Calculated properties

According to r²SCAN, antiperovskite Ca3SbN has a dimensionless Fröhlich coupling strength for electrons of 0.729, an Eb (electron polaron) of 29 meV, an electron effective mass including polaronic renormalisation of 0.30 mₑ, a Fröhlich coupling constant α for holes of 0.711, an Eb (hole polaron) of 28 meV and a polaron mass for holes of 0.32 mₑ. At the r²SCAN level, Mg2Si2As3P (space group C2) shows a dimensionless Fröhlich coupling strength for electrons of 0.249, an Eb (electron polaron) of 12 meV, an electron effective mass including polaronic renormalisation of 0.37 mₑ, a Fröhlich coupling constant α for holes of 0.255, an Eb (hole polaron) of 12 meV and a polaron mass for holes of 0.35 mₑ. According to r2SCAN+rVV10 and r2SCAN, Sr3As4 (space group Fdd2) has a dimensionless Fröhlich coupling strength for electrons of 0.656, an Eb (electron polaron) of 13 meV, an electron effective mass including polaronic renormalisation of 0.46 mₑ, a Fröhlich coupling constant α for holes of 1.09, an Eb (hole polaron) of 22 meV and a polaron mass for holes of 1.3 mₑ. At the r²SCAN level, AgCoS2 (space group R-3m) shows a dimensionless Fröhlich coupling strength for electrons of 0.039, an Eb (electron polaron) of 0.72 meV, an electron effective mass including polaronic renormalisation of 0.43 mₑ, a Fröhlich coupling constant α for holes of 0.092, an Eb (hole polaron) of 1.6 meV and a polaron mass for holes of 2.1 mₑ. At the r²SCAN level, Al3BC3 (space group P63/mmc) shows a dimensionless Fröhlich coupling strength for electrons of 1.04, an Eb (electron polaron) of 77 meV, an electron effective mass including polaronic renormalisation of 0.82 mₑ, a Fröhlich coupling constant α for holes of 1.37, an Eb (hole polaron) of 103 meV and a polaron mass for holes of 2.0 mₑ. According to r²SCAN, ZrSr4N4 (space group P-1) has a dimensionless Fröhlich coupling strength for electrons of 1.25, an Eb (electron polaron) of 63 meV, an electron effective mass including polaronic renormalisation of 0.50 mₑ and an average longitudinal optical (LO) phonon energy of 50 meV. According to r²SCAN, CsTe2O6 (space group R-3m) has a dimensionless Fröhlich coupling strength for electrons of 1.25, an Eb (electron polaron) of 63 meV, an electron effective mass including polaronic renormalisation of 0.36 mₑ, a Fröhlich coupling constant α for holes of 2.37, an Eb (hole polaron) of 124 meV and a polaron mass for holes of 1.7 mₑ. At the r²SCAN level, Ba2NH (space group R-3m) shows a dimensionless Fröhlich coupling strength for electrons of 2.30, an Eb (electron polaron) of 134 meV, an electron effective mass including polaronic renormalisation of 1.4 mₑ and an average longitudinal optical (LO) phonon energy of 56 meV. At the r²SCAN level, CsNa3Li12Ge4O16 (space group I4/m) shows a dimensionless Fröhlich coupling strength for electrons of 3.27, an Eb (electron polaron) of 173 meV, an electron effective mass including polaronic renormalisation of 1.0 mₑ, a Fröhlich coupling constant α for holes of 8.29 and an average longitudinal optical (LO) phonon energy of 51 meV. At the r2SCAN+rVV10 and r2SCAN level, CuDyBaTe3 (space group Cmcm) shows a dimensionless Fröhlich coupling strength for electrons of 1.25, an Eb (electron polaron) of 21 meV, an electron effective mass including polaronic renormalisation of 0.62 mₑ, a Fröhlich coupling constant α for holes of 1.10, an Eb (hole polaron) of 19 meV and a polaron mass for holes of 0.45 mₑ. According to r2SCAN+rVV10 and r2SCAN, alpha-As2Se3 has a dimensionless Fröhlich coupling strength for electrons of 0.535, an Eb (electron polaron) of 12 meV, an electron effective mass including polaronic renormalisation of 0.79 mₑ, a Fröhlich coupling constant α for holes of 0.628, an Eb (hole polaron) of 13 meV and a polaron mass for holes of 0.93 mₑ. According to r2SCAN+rVV10 and r2SCAN, In2SnTe4 (space group I-4) has a dimensionless Fröhlich coupling strength for electrons of 0.662, an Eb (electron polaron) of 9.4 meV, an electron effective mass including polaronic renormalisation of 0.33 mₑ, a Fröhlich coupling constant α for holes of 0.853, an Eb (hole polaron) of 12 meV and a polaron mass for holes of 0.47 mₑ. According to r2SCAN+rVV10 and r2SCAN, C5H8ClN3 (space group C2/m) has a dimensionless Fröhlich coupling strength for electrons of 5.02, an Eb (electron polaron) of 229 meV, a Fröhlich coupling constant α for holes of 8.58 and an average longitudinal optical (LO) phonon energy of 42 meV. At the r²SCAN level, YBaSi4N7 (space group P63mc) shows a dimensionless Fröhlich coupling strength for electrons of 1.23, an Eb (electron polaron) of 94 meV, an electron effective mass including polaronic renormalisation of 0.61 mₑ, a Fröhlich coupling constant α for holes of 2.74, an Eb (hole polaron) of 213 meV and an average longitudinal optical (LO) phonon energy of 75 meV. At the r²SCAN level, Cu2Ba2O3 (space group C2/m) shows a dimensionless Fröhlich coupling strength for electrons of 2.92, an Eb (electron polaron) of 99 meV, an electron effective mass including polaronic renormalisation of 1.8 mₑ and an average longitudinal optical (LO) phonon energy of 33 meV. According to r²SCAN, PbGeP2O8 (space group C2/c) has a dimensionless Fröhlich coupling strength for electrons of 4.04, an Eb (electron polaron) of 169 meV, an electron effective mass including polaronic renormalisation of 1.4 mₑ, a Fröhlich coupling constant α for holes of 7.79 and an average longitudinal optical (LO) phonon energy of 40 meV.